Computed values

Formula  Case  Functional  Remark  Result
β-Si3N4 (0001) facet functionalized with NH2 at 6.0/nm² and NH at 6.0/nm²  surface N atom (bonded to 2 H and Si, and to Hf of the adsorbate; donating an H bond to N; 0.2 Å above the adsorbate-free surface's top heavy atom) beside the adsorbed product of the step N-Hf(NEtMe)3* + N2H4 → N-Hf(NEtMe)2(NHNH2)* + HNEtMe (earlier: Hf(NEtMe)4 binds at N-H and loses NEtMe as HNEtMe), surface concentration Γ = 0.67 nm⁻²  r2SCAN+rVV10  the product may have lower forms  shortest bond length N-H 1.02 Å; longest bond length N-H 1.03 Å; bond length N-Si 1.75 Å; bond length N-Hf (to the adsorbate) 2.53 Å; hydrogen-bond length from H to its acceptor (donated to N) 1.94 Å
AlN(10-10) with 1 ML of NH2 on Al and 1 ML of H on N (1 ML = one per top-layer atom of that element)  N atom (in AlClH2N; bonded to 2 H and Al; accepting 2 H bonds from N, donating an H bond to N) of the adsorbed product of the step N-AlMeCl* + NH3 → N-AlCl(NH2)* + CH4 (earlier: AlMe2Cl monomer binds at N-H and loses Me as CH4), surface concentration Γ = 1.08 nm⁻²  r2SCAN+rVV10  the product may have lower forms  shortest bond length N-H 1.01 Å; longest bond length N-H 1.02 Å; bond length N-Al 1.81 Å; shortest hydrogen-bond length from H to its acceptor (accepted from N) 2.14 Å; hydrogen-bond length from H to its acceptor (donated to N) 2.19 Å; height above the adsorbate-free surface's top heavy atom 0.9 Å